Simulation summary

Formula	System	Method	Result
gaseous iPrOH	name: isopropanol	ωB97M-V//ωB97X-D3(BJ)	O 2p character of the orbital vacated on vertical ionization 64 %; C 2p character of the orbital vacated on vertical ionization 19 %; H 1s character of the orbital vacated on vertical ionization 15 %; RMS radius of the orbital vacated by vertical ionization 1.4 Å
gaseous MgCl(OiPr)	name: chloro(isopropoxo)magnesium	ωB97M-V//ωB97X-D3(BJ)	O 2p character of the orbital vacated on vertical ionization 67 %; H 1s character of the orbital vacated on vertical ionization 16 %; C 2p character of the orbital vacated on vertical ionization 13 %; RMS radius of the orbital vacated by vertical ionization 1.4 Å
gaseous ZnCl(OEt)	name: chloro(ethoxo)zinc	ωB97M-V//ωB97X-D3(BJ)	O 2p character of the orbital vacated on vertical ionization 73 %; H 1s character of the orbital vacated on vertical ionization 15 %; C 2p character of the orbital vacated on vertical ionization 5 %; RMS radius of the orbital vacated by vertical ionization 1.4 Å
gaseous PO2H	name: hydridodioxophosphorus	ωB97M-V//ωB97X-D3(BJ)	O 2p character of the orbital vacated on vertical ionization 90 %; H 1s character of the orbital vacated on vertical ionization 6 %; RMS radius of the orbital vacated by vertical ionization 1.3 Å
gaseous SbO2Br	name: bromodioxoantimony	ωB97M-V//ωB97X-D3(BJ)	O 2p character of the orbital vacated on vertical ionization 90 %; Br 4p character of the orbital vacated on vertical ionization 7 %; RMS radius of the orbital vacated by vertical ionization 1.4 Å
gaseous SiF3(OtBu)	name: (tert-butoxy)trifluorosilane	ωB97M-V//ωB97X-D3(BJ)	O 2p character of the orbital vacated on vertical ionization 44 %; C 2p character of the orbital vacated on vertical ionization 40 %; H 1s character of the orbital vacated on vertical ionization 7 %; RMS radius of the orbital vacated by vertical ionization 1.7 Å
gaseous Mg(OH)(OtBu)	name: (tert-butoxo)(hydroxo)magnesium	ωB97M-V//ωB97X-D3(BJ)	O 2p character of the orbital vacated on vertical ionization 67 %; C 2p character of the orbital vacated on vertical ionization 23 %; H 1s character of the orbital vacated on vertical ionization 4 %; RMS radius of the orbital vacated by vertical ionization 1.5 Å
gaseous Mg(OH)(OEt)	name: ethoxo(hydroxo)magnesium	ωB97M-V//ωB97X-D3(BJ)	O 2p character of the orbital vacated on vertical ionization 72 %; H 1s character of the orbital vacated on vertical ionization 18 %; C 2p character of the orbital vacated on vertical ionization 7 %; RMS radius of the orbital vacated by vertical ionization 1.4 Å